Computed values

formula, system, method, remark, result
fcc Rh(111) / Ti-terminated C49 TiSi2(010) junction, "lower crystal first, 12:6 ratio of surface cells, max. strain 1.8%, 14° between close-packed directions of adjacent crystals", LAK + Landauer transport, the same calculation in r2SCAN missed its lab check on sharp joins of pure metals; an idealized interface, RA product 7.54 fΩ m²; mean reflection coefficient for electrons arriving from the bottom Rh layer 95.6 %; R̄ for electrons incident from the upper TiSi₂ 54.2 %; Landauer conductance divided by cross-sectional area 0.09924 ×10¹⁵ S/m²
C11b MoSi2(110) / 4 atomic planes of bcc W(110) / C11b MoSi2(110) junction, "written from the bottom layer up, lattice-matched with 4:10:4 surface cells, strains up to 0.7%, close-packed rows misoriented by 4° at the lower interface and 4° at the upper", PBEsol + Landauer transport, "the same calculation in r2SCAN missed its lab check on sharp joins of pure metals; an idealized interface; sensitive to the cell, as the crystal has few channels", RA product 15.7 fΩ m²; mean electron reflectance 65.5 %; Landauer conductance divided by cross-sectional area 0.04172 ×10¹⁵ S/m²
the fcc Ir(111) / about 10 Å of melt-quenched Ti3SiN4 / fcc Ir(111) junction, "the lowest in energy of 3 small samples, listed from the bottom up, close-packed rows parallel, the two leads aligned", PBEsol with spin–orbit coupling + Landauer transport, the same calculation in r2SCAN missed its lab check on sharp joins of pure metals; a learned potential made the glass; the film has at least partly crystallized, RA product 9.86 fΩ m²; mean electron reflectance 94.7 %; Landauer conductance divided by cross-sectional area 0.09604 ×10¹⁵ S/m²
N-terminated rock-salt TaN(111) / Al-terminated θ-CuAl2(110) junction, "lower crystal first, 7:3 ratio of surface cells, max. strain 1.6%, 17° between close-packed directions of adjacent crystals", PBEsol with spin–orbit coupling + Landauer transport, the same calculation in r2SCAN missed its lab check on sharp joins of pure metals; an idealized interface; a layer is distorted or partly rebuilt, RA product 5.29 fΩ m²
the (21-33) twin boundary in AlB2-type TiB2, -, LAK + Landauer transport, the same calculation in r2SCAN missed its lab check on pure metals' clean boundaries, RA product 4.41 fΩ m²; mean electron reflectance 59.8 %; Landauer conductance divided by cross-sectional area 0.1355 ×10¹⁵ S/m²